Within PBEsol, Bi1 Mn2 O6 Sb1 [#146] (+2.25% (0001) biaxial strain, out-of-plane dimension fixed) is found to have a net magnetization of 0.80 Bohr magnetons per atom.

Within r²SCAN, C2 Si1 Zr1 [#156] (remark: doubtful: it includes the strain energy of another functional's geometry) is found to have a heat of formation of -0.16 eV/atom.

Within MACE-MPA-0 (machine-learned potential), alpha-ditungsten carbide [#164] (-1.6% isotropic strain within the (0001) plane) is found to have a minimum optical phonon frequency ω_min at the Γ point (imaginary modes negative) of 83.64 1/cm.

Li₃N (lithium nitride) [#191] was studied in LDA, where its computed min. direct gap equals 1.562 eV.

Ge2 Ni3 Pd1 Si2 [#6] was studied in RPBE (remark: doubtful: it includes the strain energy of another functional's geometry), where its heat of formation equals -0.35 eV/atom.

Within PET-MAD-S 1.6+D3(BJ) (machine-learned potential), Ba3 Hf2 O9 Zr1 [#123] (+3% [001] uniaxial strain) is found to have a V/N of 14.8 Å³/atom.

Within PBE, O10 Sb1 Ta1 V2 [#75] (remark: doubtful: it includes the strain energy of another functional's geometry) is found to have a heat of formation of -2.13 eV/atom.

Within HSE06, Mo1 S1 Se4 Te3 W3 [#6] (+2.25% [100]/[010] shear strain) is found to have a computed band-gap energy of 1.12 eV.

Al3 As5 Ga3 Sb1 [#156] (+2% isotropic strain within the (0001) plane) was studied in PBEsol, where its unit-cell parameter a equals 4.145 Å, its c equals 19.70 Å, its density equals 4.454 g/cm³, its average nearest-neighbour interatomic distance equals 2.474 Å, its smallest first-neighbour distance of aluminum equals 2.461 Å and its longest center-to-vertex distance in the Al coordination polyhedron equals 2.511 Å.

Within HSE06@PBE, Cd1 Sn1 Te2 [#160] (remark: doubtful: the gap is so narrow that the bands may be crossed or inverted) is found to have a computed min. direct gap of 0.184 eV.

Within r2SCAN+rVV10, TaFeGe [P-62m] (no spin) is found to have an electronic density of states near the Fermi level (within about 0.4 eV) of 0.680 states/eV per atom and an energy relative to the ferromagnetically initialized state of 320.6 meV per Fe atom.

Within PBEsol, SnGe3Te4 [C2/m] (-1.2% uniaxial strain along [100]) is found to have an energy relative to the unstrained structure of 0.811 meV per atom and a σ_uniaxial (tensile > 0) of -0.773 GPa.